Computed values

r2SCAN run on orthorhombic ordered Cd0.25Zn0.75S0.5Se0.5 (Amm2, #38) finished: electron band mass = 0.15 mₑ
vdW-DF-cx run on HgScAu2Si2 (P-6m2) (remark: without LO-TO splitting) finished: ω_max(Γ) = 333 1/cm